First-principles data

According to TM, RuO3 (ruthenium oxide) (space group #182) (remark: doubtful: it includes the strain energy of another functional's geometry) has a ΔEf of -0.77 eV per atom. At the r²SCAN+SOC level, Nb substituting for Mo in MoRu5 (space group Amm2) (1 in 6) (remark: doubtful: it includes the strain energy of another functional's geometry) shows a substitution energy E_sub of -0.21 eV. At the N12 level, P substituting for N (site 1 of 6) in YSc3In2N6 (space group P3m1) (1 in 24) (remark: doubtful: it includes the strain energy of another functional's geometry) shows a substitution energy E_sub of 2.00 eV. At the r2SCAN meta-GGA level, the (110) facet of Zr6N5 (zirconium nitride) (space group #12) (thickness t = 4.6 Å) shows an average DOS within approximately ±0.2 eV of the Fermi level of 0.640 states/eV per atom.